Simulation summary

[DFT-PBEsol] CsIrTe2 [R-3m, rhombohedral]: hole effective mass (harmonic mean over directions) = 0.765 m₀, modulus of rigidity (Hill average) = 27.62 GPa, Young's modulus (Voigt–Reuss–Hill average) = 69.92 GPa, elastic stiffness constant C11 = 116.3 GPa, elastic stiffness constant C12 = 35.52 GPa
[DFT-PBEsol] Na2SrSiO4 [I-42m, tetragonal]: hole effective mass (harmonic mean over directions) = 3.603 m₀, modulus of rigidity (Hill average) = 23.77 GPa, Young's modulus (Voigt–Reuss–Hill average) = 64.53 GPa, elastic stiffness constant C11 = 159.6 GPa, elastic stiffness constant C12 = 6.96 GPa
[DFT (LDA)] LiSrCuF6 [P312] (remark: doubtful): hole effective mass (harmonic mean over directions) = 5.162 m₀
[DFT-HSE06] Sn3Ge3S2Se2Te2 [Cm, monoclinic] (remark: doubtful: it relaxed to a cell whose proportions differ from the given one's by over 8%): hole effective mass (harmonic mean over directions) = 0.801 m₀, formation energy referenced to the Cm phases of Ge3SSeTe and Sn3SSeTe = 8.831 meV per atom
[SCAN] GaB2P2Sb [P3m1, trigonal]: hole effective mass (harmonic mean over directions) = 0.232 m₀
[DFT-r2SCAN] HgMg3TeSe3 [R3m, rhombohedral] (remark: doubtful): hole effective mass (harmonic mean over directions) = 0.385 m₀
[DFT-PBEsol] TiSiC2 [P3m1, trigonal]: hole effective mass (harmonic mean over directions) = 0.323 m₀, modulus of rigidity (Hill average) = 77.68 GPa, Young's modulus (Voigt–Reuss–Hill average) = 203.7 GPa, elastic stiffness constant C11 = 347.6 GPa, elastic stiffness constant C12 = 133.5 GPa
[vdW-DF2] Mg2SnSiO6 [R3, rhombohedral] (remark: doubtful): hole effective mass (harmonic mean over directions) = 2.362 m₀